At the DFT (LDA) level, Mg,O-codoped wurtzite Al0.67Sc0.33N with 8.33% of the cation sites occupied by Mg and 8.33% of the anion sites by O (0 GPa, Al28Sc16Mg4N44O4 quasirandom supercell, single configuration, one polar domain) (remark: the same calculation in r2SCAN+rVV10 missed its lab check) shows a piezoelectric coefficient d33 of 51.6 pm/V, a piezoelectric coefficient d31 of -17.9 pm/V, a piezoelectric coefficient d15 of -2.3 pm/V and a substrate-clamped piezoelectric response d33,f along c of 20.48 pm/V.
According to DFT (LDA), wurtzite-type GaN with erbium substituted on 16.7% of the cation sites (0 GPa, Ga40Er8N48 quasirandom supercell, single configuration, one polar domain) (remark: the same calculation in r2SCAN+rVV10 missed its lab check) has a piezoelectric coefficient d33 of 7.3 pm/V, a piezoelectric coefficient d31 of -3.3 pm/V, a piezoelectric coefficient d15 of -4.3 pm/V and a substrate-clamped piezoelectric response d33,f along c of 4.61 pm/V.
According to hybrid DFT (HSE06), wz-GaN with Sc on 33.3% of all cation sites, added plane by plane to adjacent (0001) layers (no external stress, supercell composition Ga32Sc16N48, one polar domain) (remark: the same calculation in r2SCAN+rVV10 missed its lab check) has a piezoelectric coefficient d33 of 5.1 pm/V, a piezoelectric coefficient d31 of -2.2 pm/V, a piezoelectric coefficient d15 of -5.4 pm/V and a substrate-clamped piezoelectric response d33,f along c of 3.34 pm/V.
According to r2SCAN+rVV10, Sn-alloyed polar Pca2₁ ZrO2 with Sn on 25% of cation sites (at zero stress, single quasirandom Zr24Sn8O64 supercell without domain walls, tensor axes: 1 long axis, 3 along P (P = 0 in fluorite)) (remark: not checked against measurements; uncertain, as one strain is very soft) has a piezoelectric coefficient d33 of -9.5 pm/V, a piezoelectric coefficient d31 of -32.2 pm/V, a piezoelectric coefficient d32 of -0.7 pm/V, a piezoelectric coefficient d15 of -14.5 pm/V and a piezoelectric coefficient d24 of 3.5 pm/V.
According to r2SCAN+rVV10, wz-GaN:Zn,Ti with 8.33% Zn and 8.33% Ti as percentages of all cation sites (0 GPa, Ga40Zn4Ti4N48 quasirandom supercell, single configuration, one polar domain) (remark: this method missed its lab check) has a piezoelectric coefficient d33 of 3.5 pm/V, a piezoelectric coefficient d31 of -1.7 pm/V, a piezoelectric coefficient d15 of -2.9 pm/V and a substrate-clamped piezoelectric response d33,f along c of 2.54 pm/V.
According to DFT (LDA), HfO2 (polar orthorhombic Pca2₁) doped with Mg on 3.12% of the cation sublattice and charge-balanced by vacancies on 1.56% of O sites (at zero stress, single quasirandom Hf31MgO63 supercell without domain walls, tensor axes: 1 long axis, 3 along P (P = 0 in fluorite)) (remark: not checked against measurements) has a piezoelectric coefficient d33 of -2.2 pm/V, a piezoelectric coefficient d31 of -1.2 pm/V, a piezoelectric coefficient d32 of -2.0 pm/V, a piezoelectric coefficient d15 of -1.7 pm/V, a piezoelectric coefficient d24 of 7.7 pm/V and a substrate-clamped piezoelectric response d33,f along c of -3.32 pm/V.
At the hybrid DFT (HSE06) level, wz-GaN:Li,Nb with 8.33% Li and 8.33% Nb as percentages of all cation sites (0 GPa, Ga40Li4Nb4N48 quasirandom supercell, single configuration, one polar domain) (remark: the same calculation in r2SCAN+rVV10 missed its lab check) shows a piezoelectric coefficient d33 of 3.6 pm/V, a piezoelectric coefficient d31 of -1.7 pm/V, a piezoelectric coefficient d15 of -2.4 pm/V and a substrate-clamped piezoelectric response d33,f along c of 2.52 pm/V.
At the r2SCAN+rVV10 level, wz-AlN:Mg,Hf with 16.7% Mg and 16.7% Hf as percentages of all cation sites (0 GPa, Al32Mg8Hf8N48 quasirandom supercell, single configuration, one polar domain) (remark: this method missed its lab check) shows a piezoelectric coefficient d33 of 16.5 pm/V, a piezoelectric coefficient d31 of -6.0 pm/V, a piezoelectric coefficient d15 of -2.8 pm/V and a substrate-clamped piezoelectric response d33,f along c of 10.22 pm/V.
At the hybrid DFT (HSE06) level, wurtzite-type Ga0.75Sc0.25N with lanthanum substituted on 8.33% of the cation sites (0 GPa, Ga32Sc12La4N48 quasirandom supercell, single configuration, one polar domain) (remark: the same calculation in r2SCAN+rVV10 missed its lab check) shows a piezoelectric coefficient d33 of 12.5 pm/V, a piezoelectric coefficient d31 of -4.9 pm/V, a piezoelectric coefficient d15 of -4.9 pm/V and a substrate-clamped piezoelectric response d33,f along c of 7.74 pm/V.
At the DFT (r2SCAN) level, Sc-doped wurtzite AlN (50% of cations replaced), dopants in full columns along [0001] (no external stress, supercell composition Al24Sc24N48, one polar domain) (remark: uncertain, as one strain is very soft; functionals disagree widely) shows a piezoelectric coefficient d33 of 62.4 pm/V.
According to hybrid DFT (HSE06), column-ordered wurtzite AlN with dopants occupying complete c-axis columns (Mg on 25% and Zr on 25% of all cation sites) (no external stress, supercell composition Al24Mg12Zr12N48, one polar domain) (remark: the same calculation in r2SCAN+rVV10 missed its lab check) has a piezoelectric coefficient d33 of 23.4 pm/V, a piezoelectric coefficient d31 of -8.2 pm/V, a piezoelectric coefficient d15 of -2.0 pm/V and a substrate-clamped piezoelectric response d33,f along c of 13.90 pm/V.
At the hybrid DFT (HSE06) level, wurtzite-type GaN with boron substituted on 16.7% of the cation sites (0 GPa, Ga40B8N48 quasirandom supercell, single configuration, one polar domain) (remark: the same calculation in r2SCAN+rVV10 missed its lab check; functionals disagree widely) shows a piezoelectric coefficient d33 of 0.9 pm/V and a substrate-clamped piezoelectric response d33,f along c of 0.41 pm/V.
According to hybrid DFT (HSE06), HfO2 (polar orthorhombic Pca2₁) doped with Pr on 12.5% of the cation sublattice and charge-balanced by vacancies on 3.12% of O sites (at zero stress, single quasirandom Hf28Pr4O62 supercell without domain walls, tensor axes: 1 long axis, 3 along P (P = 0 in fluorite)) (remark: not checked against measurements; the polar phase is strongly distorted) has a piezoelectric coefficient d33 of -0.7 pm/V, a piezoelectric coefficient d31 of -2.0 pm/V, a piezoelectric coefficient d32 of -1.0 pm/V, a piezoelectric coefficient d15 of 1.2 pm/V, a piezoelectric coefficient d24 of 7.8 pm/V and a substrate-clamped piezoelectric response d33,f along c of -1.45 pm/V.
At the DFT (r2SCAN) level, HfO2 (polar orthorhombic Pca2₁) doped with Mn on 9.38% of the cation sublattice and charge-balanced by vacancies on 4.69% of O sites (at zero stress, single quasirandom Hf29Mn3O61 supercell without domain walls, tensor axes: 1 long axis, 3 along P (P = 0 in fluorite)) (remark: not checked against measurements; the polar phase is strongly distorted; uncertain, as one strain is very soft) shows a piezoelectric coefficient d33 of 2.6 pm/V, a piezoelectric coefficient d31 of 3.0 pm/V, a piezoelectric coefficient d32 of -3.3 pm/V, a piezoelectric coefficient d15 of -3.1 pm/V and a piezoelectric coefficient d24 of 13.3 pm/V.
According to DFT (LDA), wurtzite-type AlN containing 2.08 at.% substitutional phosphorus on an anion basis (no external stress, supercell composition Al48PN47, one polar domain) (remark: the same calculation in r2SCAN+rVV10 missed its lab check) has a piezoelectric coefficient d33 of 6.1 pm/V, a piezoelectric coefficient d31 of -2.5 pm/V, a piezoelectric coefficient d15 of -3.2 pm/V and a substrate-clamped piezoelectric response d33,f along c of 4.54 pm/V.
According to DFT (r2SCAN), wz-GaN:Zn,Zr with 8.33% Zn and 8.33% Zr as percentages of all cation sites (0 GPa, Ga40Zn4Zr4N48 quasirandom supercell, single configuration, one polar domain) (remark: the same calculation in r2SCAN+rVV10 missed its lab check) has a piezoelectric coefficient d33 of 4.7 pm/V, a piezoelectric coefficient d31 of -2.1 pm/V, a piezoelectric coefficient d15 of -3.2 pm/V and a substrate-clamped piezoelectric response d33,f along c of 3.40 pm/V.
According to hybrid DFT (HSE06), polar orthorhombic (Pca21) Hf0.5Zr0.5O2 with Yb on 6.25% of the cation sites and compensating vacancies on 1.56% of the O sites (stress-free, one quasi-random Hf15Zr15Yb2O63 cell, single domain, axis 1 the long one and 3 along the polarization as counted from fluorite) (remark: not checked against measurements) has a piezoelectric coefficient d33 of -1.4 pm/V, a piezoelectric coefficient d31 of -3.2 pm/V, a piezoelectric coefficient d32 of -2.1 pm/V, a piezoelectric coefficient d15 of -3.2 pm/V, a piezoelectric coefficient d24 of 6.5 pm/V and a substrate-clamped piezoelectric response d33,f along c of -2.92 pm/V.
According to DFT (r2SCAN), wz-GaN:Li,Zr with 12.5% Li and 25% Zr as percentages of all cation sites (0 GPa, Ga30Zr12Li6N48 quasirandom supercell, single configuration, one polar domain) (remark: the same calculation in r2SCAN+rVV10 missed its lab check) has a piezoelectric coefficient d33 of 27.0 pm/V, a piezoelectric coefficient d31 of -8.9 pm/V, a piezoelectric coefficient d15 of -2.7 pm/V and a substrate-clamped piezoelectric response d33,f along c of 15.96 pm/V.
At the r2SCAN+rVV10 level, wz-GaN:Be,Ge with 8.33% Be and 8.33% Ge as percentages of all cation sites (0 GPa, Ga40Be4Ge4N48 quasirandom supercell, single configuration, one polar domain) (remark: this method missed its lab check) shows a piezoelectric coefficient d33 of 2.3 pm/V, a piezoelectric coefficient d31 of -1.2 pm/V, a piezoelectric coefficient d15 of -2.7 pm/V and a substrate-clamped piezoelectric response d33,f along c of 1.68 pm/V.
At the DFT (LDA) level, ZrO2 (polar orthorhombic Pca2₁) doped with Ni on 6.25% of the cation sublattice and charge-balanced by vacancies on 3.12% of O sites (at zero stress, single quasirandom Zr30Ni2O62 supercell without domain walls, tensor axes: 1 long axis, 3 along P (P = 0 in fluorite)) (remark: not checked against measurements; the gap is narrow, which makes responses unsure) shows a piezoelectric coefficient d33 of -1.9 pm/V, a piezoelectric coefficient d31 of 6.8 pm/V, a piezoelectric coefficient d32 of -5.0 pm/V, a piezoelectric coefficient d15 of 3.4 pm/V, a piezoelectric coefficient d24 of 15.8 pm/V and a substrate-clamped piezoelectric response d33,f along c of -1.74 pm/V.
At the hybrid DFT (HSE06) level, polar orthorhombic (space group No. 29) ZrO2 with Al on 6.25% of cation sites, compensating V_O on 1.56% and uncompensated V_O on 1.56% of O sites (at zero stress, single quasirandom Zr30Al2O62 supercell without domain walls, tensor axes: 1 long axis, 3 along P (P = 0 in fluorite)) (remark: not checked against measurements; uncertain, as one strain is very soft) shows a piezoelectric coefficient d33 of -1.4 pm/V, a piezoelectric coefficient d31 of -4.3 pm/V, a piezoelectric coefficient d32 of -2.2 pm/V, a piezoelectric coefficient d15 of -6.2 pm/V and a piezoelectric coefficient d24 of 11.4 pm/V.
According to hybrid DFT (HSE06), HfO2 (polar orthorhombic Pca2₁) doped with Co on 6.25% of the cation sublattice and charge-balanced by vacancies on 3.12% of O sites (at zero stress, single quasirandom Hf30Co2O62 supercell without domain walls, tensor axes: 1 long axis, 3 along P (P = 0 in fluorite)) (remark: not checked against measurements) has a piezoelectric coefficient d33 of -1.1 pm/V, a piezoelectric coefficient d31 of -4.2 pm/V, a piezoelectric coefficient d32 of -2.0 pm/V, a piezoelectric coefficient d15 of -4.1 pm/V, a piezoelectric coefficient d24 of 4.9 pm/V and a substrate-clamped piezoelectric response d33,f along c of -2.74 pm/V.
According to hybrid DFT (HSE06), Pca2_1 HfO2:Ce (6.25% of cation sites) with the dopants placed in successive adjacent cation planes perpendicular to the polar phase's c axis (mechanically free, Hf30Ce2O64 cell, monodomain, long axis as 1, polarization as 3, sign of P taken from the fluorite reference) (remark: not checked against measurements) has a piezoelectric coefficient d33 of -1.8 pm/V, a piezoelectric coefficient d31 of -4.0 pm/V, a piezoelectric coefficient d32 of -1.6 pm/V, a piezoelectric coefficient d15 of -3.4 pm/V, a piezoelectric coefficient d24 of 5.6 pm/V and a substrate-clamped piezoelectric response d33,f along c of -3.40 pm/V.
At the DFT-PBEsol level, ZrO2 (polar orthorhombic Pca2₁) doped with Cd on 9.38% of the cation sublattice and charge-balanced by vacancies on 4.69% of O sites (at zero stress, single quasirandom Zr29Cd3O61 supercell without domain walls, tensor axes: 1 long axis, 3 along P (P = 0 in fluorite)) (remark: not checked against measurements; the polar phase is strongly distorted) shows a piezoelectric coefficient d33 of 1.8 pm/V, a piezoelectric coefficient d31 of 6.6 pm/V, a piezoelectric coefficient d32 of -5.2 pm/V, a piezoelectric coefficient d15 of 9.4 pm/V, a piezoelectric coefficient d24 of 15.0 pm/V and a substrate-clamped piezoelectric response d33,f along c of 1.77 pm/V.